Simulation summary

PET-MAD-S 1.6 (machine-learned potential) run on ordered In0.25Ga0.25Al0.5Sb0.5As0.5 [#8], +1.2% axial strain in the [010] direction finished: lowest q = 0 optical phonon frequency ν_opt (minus sign if imaginary) = 40.80 cm⁻¹
CHGNet 0.3.0 (machine-learned potential) run on PbSnS2 (lead tin sulfide) [#166], (0001) biaxial strain, ε = +1.5% finished: elastic strain energy = 0.734 meV/atom, average of the two in-plane principal stresses (tension taken as positive) = 0.317 GPa
DFT (PBEsol) run on ordered BaZn0.75Hg0.25As [#1] finished: formation enthalpy = -0.78 eV per atom
DFT (LDA) run on ScPb2TaO6 (scandium lead tantalum oxide) [#38] (remark: doubtful: it includes the strain energy of another functional's geometry) finished: formation enthalpy = -2.74 eV per atom
MACE-MPA-0+D3(BJ) (machine-learned potential) run on ordered In0.25Ga0.25Al0.5P [#8], (001) biaxial strain, ε = -1.5% finished: elastic strain energy = 4.102 meV/atom, average of the two in-plane principal stresses (tension taken as positive) = -2.033 GPa
WC run on RbLaTl2I6 (rubidium lanthanum thallium iodide) [#146] (remark: without LO-TO splitting) finished: highest-frequency Γ mode without LO–TO splitting = 133 cm⁻¹
vdW-DF run on intermetallic LiRhIn2 [#225] finished: mean atomic volume = 18.4 Å3/atom
rVV10 run on ordered InSbS1.5Se1.5 [#160] finished: CBM effective mass = 0.28 m0